Calculated properties

Crystal; Symmetry; System; Method; Result
M-YTaO4; C2/c; Ru substituting for Ta, 1 in 4; PET-OMat-S+D3(BJ) (machine-learned potential); energy of substitution 7.87 eV
S2SnZn; P6_3mc, no. 186; -; HSE06; theoretical E_g (direct) 2.212 eV
Li2RaSiS4; I-42m; (100) surface, 6.6 Å film; HSE06; E_vac − E_VBM 6.48 eV
AuAg5; P4/mmm; (101) surface, 11.2 Å film; PBEsol; workfunction 4.44 eV
Al4NiPb4Pd3; P-43m, no. 215; -; PBEsol; "density of electronic states g(E) within roughly 0.4 eV on either side of the Fermi level 0.338 states/eV per atom; energy relative to the composition-weighted average of NiAlPb and PdAlPb in their F-43m forms 0.349 meV per atom"
B2 AlIr; Pm-3m, no. 221; Ga at the Ir position, 1 of 16 replaced; optB88-vdW; density of electronic states g(E) within roughly 0.4 eV on either side of the Fermi level 0.325 states/eV per atom
Zr2MoGe2; P4/mbm; (100) surface, 10.2 Å film; r²SCAN; density of electronic states g(E) within roughly 0.2 eV on either side of the Fermi level 0.795 states/eV per atom
BaAuCu; P-6m2; Li substituting for Au, 1 in 8; PBEsol; energy of substitution 1.34 eV